First-principles data

Crystal  System  Functional  Remark  Forward activation barrier from the adsorbed reactant [eV]
the reaction CH2CHCHCHO* → CH2CHCHCO* + H* on Ru(0001)  -  RPBE//rev-vdW-DF2  -  0.27
the reaction MoOCl4* → MoOCl3* + Cl* on Mo(110) precovered with 8.0 Cl per nm²  1.12 nm² cell  r2SCAN+rVV10//rev-vdW-DF2  the same calculation in rev-vdW-DF2 missed its lab check on clean surfaces' barriers; the layer rearranges into a higher form than its reference, and a lower one may exist; an adsorbed state may be short-lived; only an estimate, as no saddle converged  0.60